Simulation summary

the noncentrosymmetric orthorhombic Pca2₁ polymorph of ZrO₂ ((011) film, equibiaxial strain -1% (tensile positive)) was studied in r2SCAN+rVV10, where its cell volume normalized per cation site equals 33.52 Å³, its mean displacement of the anions along the polar axis from the cubic fluorite positions equals 0.296 Å and its mean in-plane stress (tensile positive) equals -3.8 GPa. Within PBE0-D3(BJ)//ωB97X-D3(BJ), the reactant complex of the gas-phase protolysis Rh(cod)Cp + HCl → Rh(cod)Cl + CpH (singlet; cod: 1,5-cyclooctadiene) (remark: not checked against measurements) is found to have a ΔH_298 with respect to the isolated reactants of -29.6 kJ/mol. An O atom (bonded to 2 In and 1 Ga; 2.52 Å from the defect) at an O vacancy holding one H (charge +1; as H on metal; the missing O was bonded to 2 Ga and 1 Zn; nearest metals Ga at 1.8 Å, Zn at 1.9 Å, Ga at 2.6 Å, Ga at 2.7 Å and Ga at 3.7 Å) in a-InGaZnO (In:Ga:Zn = 2:1:1) was studied in LAK on r2SCAN geometries (remark: such values missed their lab check; a learned potential made the glass), where its C_Q (e²qQ/h) of ¹⁷O equals 5.02 MHz. Within r2SCAN+rVV10, an inhibitor layer of pinacolborane (bound by HBpin → BC6H12O2* + ½ H2) on Ru(0001) (clean surface) (1.57 nm² supercell) (remark: this method missed its lab check on layers' densities and losses) is found to have a ΔE_rxn per added molecule, 0 → 0.6 nm⁻² of -1.86 eV, a ΔE_rxn per added molecule, 0.6 → 1.3 nm⁻² of -1.73 eV, a ΔE_rxn per added molecule, 1.3 → 1.9 nm⁻² of -1.66 eV, a ΔE_rxn per added molecule, 1.9 → 2.5 nm⁻² of -0.77 eV and a ΔE_rxn per added molecule, 2.5 → 3.2 nm⁻² of 2.11 eV. Within HISS, a dangling bond on an In atom bonded to two P and one O, close to the interface of In-terminated InP(001) with HfO₂ (0.9 Å into the InP from interface 2, the lower cation-terminated (001) face of InP against HfO2, total charge +1, reaction: In-H + H in a bond of the channel → bare In + H2) (remark: one path at one site in one model; the bonds that change differ from those named; the products have a lower arrangement; not checked against measurements) is found to have an EFS relative to isolated DB⁰ + H₂(g) + h⁺ at the InP VBM of -1.82 eV. Rb₂Au₃ (Immm) (r²SCAN geometry, a < b < c setting) was studied in LAK, where its ballistic-limit conductance per cross-sectional area, current crossing the (001) plane equals 0.104 ×10¹⁵ S/m², its ballistic-limit conductance per cross-sectional area, current crossing the (100) plane equals 0.251 ×10¹⁵ S/m², its ballistic-limit conductance per cross-sectional area, current crossing the (010) plane equals 0.259 ×10¹⁵ S/m², its ballistic-limit conductance per cross-sectional area, current crossing the (110) plane equals 0.301 ×10¹⁵ S/m², its ballistic-limit conductance per cross-sectional area, current crossing the (101) plane equals 0.243 ×10¹⁵ S/m² and its ballistic-limit conductance per cross-sectional area, current crossing the (011) plane equals 0.245 ×10¹⁵ S/m². the gas-phase reaction EtCpH → EtCp + H (EtCpH: 1-ethylcyclopentadiene) was studied in CCSD(T)//PBE0-D3(BJ) (remark: not checked against measurements), where its ΔH_rxn at 298 K equals 340.7 kJ/mol. Within RPBE on rescaled rev-vdW-DF2 geometries, Si-terminated CoSi₂(111) with one Co atom 0.7 Å below the surface replaced by Ir (remark: the same calculation in rev-vdW-DF2 missed its lab check on pure metals; the thin clean slab is slightly more stable with its upper planes slid) is found to have an Ir-on-Co substitutional formation energy E_form with chemical potentials from the elemental solids (Co ferromagnetic) of -0.34 eV and a segregation energy relative to the equivalent site 3.8 Å below the surface (negative if this site is favored) of -0.34 eV. the product complex of the gas-phase ligand exchange Ti(N(CH3)2)4 + AlCl3 → Ti(N(CH3)2)3Cl + Al(N(CH3)2)Cl2 (singlet) was studied in ωB97X-D3(BJ), where its S − ΣS(free reactants) at 298 K, 1 bar equals -225.3 J/(mol K), its N–Al distance for the extra bond between the two reactants equals 1.91 Å, its Mayer bond order (MBO) of the additional N–Al bond linking the reactants equals 0.67 and its net charge of the first reactant fragment from Hirshfeld population analysis equals 0.28 e. SrTiO₃ (perovskite) ((111) film at +1% biaxial strain, space group P1, pseudocubic axes a ≤ b ≤ c, single domain at 0 K and fixed strain) was studied in PBEsol (remark: the same calculation in r2SCAN+rVV10 missed its lab check; a very soft mode makes the permittivity uncertain normal to the film; functionals disagree over twofold along one direction; functionals disagree on how polar it is; the cell is polar, so this may be a frozen ferroelectric's response; omits the quantum motion that keeps real SrTiO3 non-polar), where its average total (electronic + ionic) dielectric constant equals 247, its out-of-plane static κ equals 166, its static εr (E ∥ a) equals 162, its b-axis static k value equals 254 and its total (ionic + electronic) dielectric constant in the c direction equals 324. the MoSi₂(112) surface reaction SiF₃CH₃* → SiF₂CH₃* + F* (tetragonal structure, Si-terminated slab, 14.5 at./nm² of preadsorbed F) (surface cell area 1.24 nm²) was studied in r2SCAN+rVV10//rev-vdW-DF2 (remark: the same calculation in rev-vdW-DF2 missed its lab check on clean surfaces' barriers; the surface itself rearranges; the layer rearranges into a lower form than its reference; an adsorbed state may be short-lived; the layer has a lower arrangement that the search missed; counts from the reactant's rearranged layer; the top may be too high, as its layer is in a higher form than the reactant's; may include a further rebuilding of the surface), where its activation barrier relative to the adsorbed reactant equals 2.61 eV. the reaction of adsorbed cyclo[CH(O)CHCH₂CHCHCH] with adsorbed O to adsorbed cyclo[CCH(O)CHCHCHCH₂] and OH on Rh(211) was studied in RPBE//rev-vdW-DF2, where its transition-state energy relative to the separately adsorbed reactants equals 1.26 eV. Within transition-state theory on r2SCAN+rVV10 (no better than guessing on published processes), the initial uptake of tricarbonyl(trimethylenemethane)ruthenium after the inhibitor 2,2,6,6-tetramethyl-3,5-heptanedione (enol) (100 Pa; a layer with a one-molecule gap in each cell wherever it stays) on bare Ru(0001) vs. methylated a-SiO₂ as a SiOCH model (2.8 nm⁻² Si-CH₃, 1.4 nm⁻² OH) (precursor pressure at the surface 10 Pa) (remark: this method missed its lab check on sticking probabilities; first steps on ideal surfaces, not a film's selectivity; one patch of a glass that a learned potential made; the slab may have a lower form; this approach missed its lab check on selectivity; uptake on Ru(0001) is rough; uptake on SiOCH may be too low) is found to have a lg of the substrate-to-substrate uptake rate ratio, Ru(0001) divided by SiOCH, T = 150 °C of 11.0. Within B2GP-PLYP-D3(BJ)//ωB97X-D3(BJ), the reaction GeF(NH₂)₂(g) → GeF(NH₂)(g) + NH₂(g) (remark: not checked against measurements) is found to have a dissociation energy at 0 K of 1.36 eV. Within r2SCAN+rVV10, KTaO₃ (perovskite) ((001) film at +1% biaxial strain, space group Amm2) (remark: not checked against measurements) is found to have a mean potassium–ligand distance of 2.829 Å, a shortest bond distance involving potassium of 2.791 Å, a CN_eff(K) of 12.0, a maximum displacement of potassium atoms from their ideal sites of 0.05 Å, a mean tantalum–ligand distance of 1.995 Å and a shortest bond distance involving tantalum of 1.952 Å. the gas-phase reaction Nb(N(CH3)2)5 → NbH(N(CH3)2)4 + CH3NCH2 was studied in r2SCAN+rVV10//PBE0-D3(BJ) (remark: the same calculation in ωB97M-V missed its lab check on main-group barriers; the saddle lies below the separated products), where its enthalpy barrier at 298 K for one step equals 153.2 kJ/mol. Nb3Be2 (P4/mbm) (r2SCAN structure) was studied in PBEsol + Boltzmann transport with a constant mean free path (remark: the same calculation in r2SCAN missed its lab check), where its apparent Hall density at T = 295 K based on the magnitude of the average RH equals 3.25 ×10²² cm⁻³ and its Hall mobility μH at 295 K per nanometer of mean free path equals 2.04 cm²/Vs. A Zn atom (bonded to 4 O; 3.58 Å from the defect) at an O vacancy holding one H (charge +1; as H on metal; the missing O was bonded to 1 Ga and 2 Zn; nearest metals Ga at 1.7 Å, Zn at 2.2 Å, Zn at 2.3 Å, Ga at 3.2 Å and Ga at 3.4 Å) in amorphous InGaZnO₄ (a-InGaZnO₄) was studied in r2SCAN (remark: such values missed their lab check; a learned potential made the glass), where its ⁶⁷Zn NQCC (C_Q) equals 31.4 MHz and its asymmetry ηQ of the quadrupole coupling tensor equals 0.26. Within r2SCAN+rVV10, (dimethylamino)trimethylsilane adsorbed on amorphous SiO2 with 4.1 OH per nm² (1.45 nm² cell) (remark: one patch of a glass that a learned potential made; the slab has a lower form) is found to have a minimum N(molecule)–H(surface) distance of 1.61 Å, a maximum Si-N bond strain in the molecule on adsorption of 3 % and a net QTAIM (Bader) charge of the adsorbed species of 0.12 e. pseudomorphic Re on Au(111) was studied in r2SCAN+rVV10, where its biaxial misfit strain relative to the film's own hcp (0001) plane (tensile positive) equals 5.4 %. Within r2SCAN + SOC + Boltzmann transport with a constant relaxation time, LuGa₃ (Pm3̄m) (r2SCAN lattice parameters and atomic positions) (remark: the same calculation in r2SCAN missed its lab check on Hall coefficients for a constant mean free path) is found to have a normal Hall coefficient at 295 K (low field, negative for n-type conduction) of -2.51 ×10⁻¹⁰ m³/C. Within r2SCAN ΔSCF, a P_{Ga} center in monoclinic Ga₂O₃ (charge +2, on the Ga site with 4 O at 1.84 to 1.87 Å, atom: O with 1 P at 1.55 Å and 1 Ga at 2.14 Å, 1.6 Å from the defect) (remark: such values missed their lab check) is found to have an O 1s binding energy shift with respect to the corresponding site in the pristine bulk of 1.76 eV, an O 1s BE shift referenced to the mean over O sites in the pristine host of 1.87 eV, an initial-state contribution to the O 1s core-level shift relative to the same site in the perfect crystal of 1.24 eV and a final-state contribution to the O 1s core-level shift relative to the same site in the perfect crystal of 0.52 eV. the dissociation of protonated C₇H₆N₂ in water (C₇H₇N₂⁺ ⇌ C₇H₆N₂ + H⁺) (ligand, in any protonation state: benzimidazole) was studied in ωB97M-V/SMD//B3LYP-D4 with 12 explicit outer waters plus a DLPNO-CCSD(T) correction found without them (remark: the method's mean absolute error on like measurements is 1.0 log units), where its −log Ka at 25 °C equals 4.6. Within r2SCAN-D4//PBE0-D3(BJ), the gas-phase reaction ReI6 → ReI5 + I (remark: the functionals disagree widely; a species has a lower, rearranged form) is found to have a bond dissociation energy at 298 K (as an enthalpy) of 45.8 kJ/mol. Within PBE0-D3(BJ)//ωB97X-D3(BJ), the electron-impact fragmentation of Ta(NH₂)₂ gas into the positive ion Ta(NH₂)⁺ and the negative ion NH₂⁻ (remark: not checked against measurements; a ground state's spin is unsure) is found to have a thermochemical threshold at 0 K of 10.54 eV. WC-type ZrTe (r2SCAN lattice parameters and atomic positions) was studied in PBEsol (remark: its Fermi surface is small, so slight doping could change this greatly), where its average Fermi velocity equals 3.08 ×10⁵ m/s. Within r2SCAN, an O atom (bonded to 3 In; 2.83 Å from the defect) at interstitial H (charge -1; as a hydroxyl; nearest metals In at 2.6 Å, In at 2.6 Å, In at 2.6 Å, In at 2.7 Å and In at 3.4 Å) in amorphous In-Ga-Zn oxide (In:Ga:Zn = 10:1:1) (remark: such values missed their lab check; a learned potential made the glass; it may ionize in a larger cell; metals trap two of the electrons, and in HSE06 such forms are almost never as stable as charge +1) is found to have a C_Q (e²qQ/h) of ¹⁷O of 5.78 MHz and an asymmetry ηQ of the quadrupole coupling tensor of 0.64. An In_{Ba} center in rhombohedral BaTiO₃ was studied in r2SCAN, where its closest indium–oxygen distance, charge state +1 equals 2.16 Å, its Δr(In) from the lattice site, q = +1 equals 0.73 Å, its closest indium–oxygen distance, charge state 0 equals 2.28 Å and its Δr(In) from the lattice site, q = 0 equals 0.51 Å. SiI₂CH₂CHCH₂ adsorbed on Si-terminated IrSi(011) (axes b < a < c) was studied in RPBE//rev-vdW-DF2 (remark: the same calculation in rev-vdW-DF2 missed its lab check; some starts fell apart, so it may be short-lived), where its formation energy referenced to gas-phase CH₄, SiH₄, HI and H₂ equals 0.93 eV. wurtzite GaN with In on 33.3% of the cation sites ((0001) film at -2% biaxial strain, one quasi-random Ga32In16N48 cell, single domain) was studied in r2SCAN+rVV10, where its e33^clamped-ion equals -0.91 C m⁻², its ion-relaxation contribution to e33 equals 1.64 C m⁻² and its elastic constant C33 without internal-strain relaxation equals 438 GPa. Within harmonic transition-state theory on RPBE//rev-vdW-DF2, the elementary step Al(C₂H₅)₃I* → Al(C₂H₅)₂I* + C₂H₅* on Al₃Sc(111) with mixed Al/Sc termination (remark: an adsorbate has partly split; no saddle, as the path falls straight to the products) is found to have a log10 kb (s⁻¹ per site, unit coverages) at 300 °C of 4.5. A surface Ir atom (bonded to 9 Ir, and to Cl of the adsorbate; 0.1 Å above the adsorbate-free surface's top heavy atom; one of 2 alike) beside intact adsorbed HfCl4 on bare Ir(111) slab (θ = 0.98 nm⁻²) was studied in RPBE ΔSCF on r2SCAN+rVV10 geometries (remark: its lab check passed, but had no case like this), where its binding energy Eb of the iridium 4f7/2 level with respect to the Fermi energy after calibration to one experimental line equals 60.57 eV and its Ir 4f7/2 binding energy shift relative to the substrate peak equals -0.24 eV.